## luzonite-type InGa$_{3}$N$_{4}$
WC results
remark: doubtful: it includes the strain energy of another functional's geometry
formation energy referenced to the F-43m phases of InN and GaN: 40.55 meV atom⁻¹